compound & space group & case & theory & result \\
\hline
Ti4PdPt3Ge4 & P-43m & - & BEEF-vdW & energy of formation -0.7 eV per atom \\
LaEr$_2$NC$_2$ & P-3m1 & - & r2SCAN & net moment 1.3 μB per atom \\
PdSn2 & Pnnm & - & PBEsol & bulk modulus 89 GPa \\
Ba$_2$SH$_2$ & P-3m1 & at 3 GPa & r2SCAN+D3(BJ) & volume 24 Å³ per atom \\